Computed values

Within r2SCAN+rVV10, Bi4As3S [Pm] is found to have a DOS(EF) of 0.37 per eV per atom. Within r2SCAN meta-GGA, Sr2GaSn2 [C2/m] is found to have an electron occupation of the 5p subshell per tin atom of 3.4 and an occupied Sn 5p band center relative to the Fermi level of -2.24 eV. Within r2SCAN+rVV10, ReTl2Cl6 [Fm-3m] is found to have an energy offset ΔE to the next same-spin valence band of 0.01 eV. Within r2SCAN meta-GGA, Cs3TeO3F3 [R3] is found to have a shortest Te–O bond length of 1.84 Å, a shortest Te–F bond length of 2.02 Å and a shortest Cs–O bond length of 2.83 Å. α-potassium holmium double tungstate was studied in r2SCAN meta-GGA, where its electron occupation of the 3p subshell per potassium atom equals 6.0, its VBM-referenced center of mass of the occupied K 3p partial DOS equals -10.90 eV, its electron occupation of the 5d subshell per holmium atom equals 1.1, its VBM-referenced center of mass of the occupied Ho 5d partial DOS equals -2.67 eV, its electron occupation of the 5d subshell per tungsten atom equals 3.1 and its VBM-referenced center of mass of the occupied W 5d partial DOS equals -3.78 eV. Zn2WTi3 [P4/mmm] was studied in r2SCAN meta-GGA, where its shortest Ti–W bond length equals 2.70 Å and its shortest Ti–Zn bond length equals 2.74 Å. C8H8Br2O [P21] was studied in r2SCAN+rVV10 shifted to the HSE06 gap, where its long-wavelength refractive index equals 1.81, its electronic part of the relative permittivity (εel) equals 3.28, its refractive index at a wavelength of 589 nm equals 1.86, its birefringence Δn at long wavelengths equals 0.172, its birefringence at 589 nm equals 0.190 and its Abbe no. equals 24. CH3KO4S [P21/c] was studied in r2SCAN+rVV10, where its effective mass of electrons equals 0.92 m_0.